At the r²SCAN+rVV10 level, Rh₂BaSb₂ in P4/nmm shows a max. atomic moment of 0.34 Bohr magnetons, a net magnetization of 0.04 T, a spin polarization ratio at the Fermi energy (absolute value) of 1 % and a FM stabilisation energy against the most favourable competing order of 0.8 meV per magnetic atom.

At the r²SCAN+rVV10 level, ThCs₂I₄Cl₂ in I4/mmm shows a volume of 43.0 Å³/atom.

At the r²SCAN+D4 level, S₂F₁₄As₂ in P1 shows a volume of 15.1 Å³/atom.

At the HSE06 level, TlSbTeSe in R3m shows a calculated energy gap of 0.30 eV.

At the r²SCAN+rVV10 level, ReO₂Cl₂ in C2/m shows a net spin moment of 0.00 μB/atom.

At the r2SCAN level, Bi₂MnLi₂ in Ibam shows a ρ of 6.54 g/cc, a decomposition energy ΔEd (compound minus competing phases) of 165 meV per atom, a cohesive energy of 2.40 eV atom⁻¹ and a DOS at the Fermi level of 0.28 per eV per atom.

At the r²SCAN+U level, VAlLa₂O₆ in P2₁/c shows a max. atomic moment of 1.45 Bohr magnetons, a net magnetization of 0.00 T and a FM stabilisation energy against the most favourable competing order of -1 meV per magnetic atom.

At the r²SCAN+rVV10 level, Sn₅Ge₂As₂Te₁₀ in Cm shows a ρ of 6.36 g/cc, a cohesive energy of 3.12 eV atom⁻¹ and a DOS at the Fermi level of 0.03 per eV per atom.

At the r2SCAN level, InZrGeTe in P4/nmm shows a calculated energy gap of 0.00 eV.

According to HSE06, BiLuSe₃ in P2₁/m has a calculated energy gap of 2.14 eV.

At the r2SCAN level, rutile-type IrO₂ shows a ρ of 11.70 g/cc, a decomposition energy ΔEd (compound minus competing phases) of -490 meV per atom, a cohesive energy of 5.22 eV atom⁻¹ and a DOS at the Fermi level of 0.47 per eV per atom. Experiment gives IrO2 (P42/mnm) a density of 11.7 g/cm³ (tetragonal, 298 K) and a cohesive energy of 4.6736 eV per atom (tetragonal, 0 K).

According to r2SCAN, monticellite (MgCaSiO₄) in Pnma has an enthalpy of formation of -3.22 eV atom⁻¹. In experiments on MgCaSiO4 (Pnma), the formation enthalpy is -540.6 kcal/mol (monticellite, 298 K).